Simulation summary

r²SCAN+rVV10 run on one S atom on free-standing monolayer h-BN with a single B vacancy whose 3 rim atoms are replaced by O (remark: bonds of the sheet break open; the atom probably desorbs more easily than it passes) finished: zero-point-energy correction to the through-sheet barrier measured from the adsorption minimum = 0.02 eV
r²SCAN+rVV10 run on one H atom on free-standing graphene with a six-atom hole (one ring) whose 6 rim atoms each carry one H (remark: changing places with one of the sheet's atoms may be far easier; changing places with one of the sheet's atoms is probably far easier) finished: zero-point-energy correction to the through-sheet barrier measured from the adsorption minimum = -0.25 eV